With r2SCAN, we obtain for NbWRhAl intermetallic (No. 99) a volumetric mass density of 10.88 g cm⁻³, a mean nearest-neighbour (NN) spacing of 2.689 Å, an a-axis lattice constant of 3.192 Å, a length of lattice vector c of 6.090 Å and a mean distance d_avg of the 13 nearest atoms from the W site of 2.876 Å. Calculations on potassium tin hydride (KSnH) (No. 40) (under biaxial strain of -2% in the (001) plane) with r2SCAN yield an atomic volume of 27.1 Å³ per atom. Calculations on Sn2CdFeSbAs3 (No. 8) with PET-OMat-S (machine-learned potential) (remark: not the ground state) yield an arithmetic mean of the Voigt and Reuss shear moduli of 15.68 GPa, a Young's modulus (Voigt–Reuss–Hill average) of 41.99 GPa, a Hill-averaged Poisson ratio of 0.339, a longitudinal sound velocity v_l (polycrystalline) of 3.444 km s⁻¹, a speed of sound (shear waves, polycrystal) of 1.698 km s⁻¹ and a Debye temperature derived from elastic moduli of 185.4 K. With r2SCAN, we obtain for Ba2V3O9 (P21) (+0.5% biaxial strain in the (001) plane) a total magnetic moment per atom of 0.07 Bohr magnetons per atom. With PBEsol, we obtain for Ti2PdN (R-3m) an atomic volume of 12.4 Å³ per atom. With HSE06, we obtain for barium lanthanum oxide (BaLa2O4) (No. 63) a computed min. direct gap of 4.107 eV. Calculations on MoCu4 intermetallic (No. 166) with r2SCAN yield an atomic volume of 12.5 Å³ per atom. With PBEsol, we obtain for cubic YbCsCl3 (+0.8% [110] uniaxial strain) (remark: doubtful; 4f levels left out) a computed electronic band gap of 5.40 eV. With WC, we obtain for hafnium titanium tungsten silicide (HfTiWSi6) (No. 3) a N(E) within ~0.2 eV of E_F of 0.254 states/eV per atom. Calculations on LuSc4 (I4/mmm) with HSE06 yield a computed electronic band gap of 0.00 eV. With r2SCAN, we obtain for Hf6MoW2Pd3 intermetallic (No. 65) a mean interatomic distance between tungsten and its 8 nearest neighbouring atoms of 2.839 Å. Calculations on HfIrSn intermetallic (No. 216) with PBEsol yield a stiffness matrix element C44 of 42.89 GPa, a Drude plasma energy ħω_p averaged over directions of 3.936 eV, a (ρλ)_avg over directions of 10.93 10⁻¹⁶ Ω m², a Hill-averaged Poisson ratio of 0.364, a longitudinal sound velocity v_l (polycrystalline) of 4.132 km s⁻¹ and a speed of sound (shear waves, polycrystal) of 1.910 km s⁻¹. Calculations on Pb2Sn2Se2TeS (Cm) (-1.6% uniaxial strain along [010]) with PET-OMAD-S (machine-learned potential) yield an atomic volume of 27.7 Å³ per atom. Calculations on Ba4Ga4Al3Si (I-42m) with vdW-DF2 (remark: doubtful: it includes the strain energy of another functional's geometry) yield an enthalpy of mixing ΔH_mix from the P4/nmm end members BaGaAl and BaGaSi of 15.94 meV per atom. With SevenNet-0 (machine-learned potential), we obtain for ScTa2Al4 intermetallic (No. 139) a compression modulus of 119 GPa. Calculations on Cu2MgSnS2Se2 (C2) with SevenNet-l3i5 (machine-learned potential) (remark: without LO-TO splitting) yield a highest optical phonon frequency at Γ of 328 cm-1.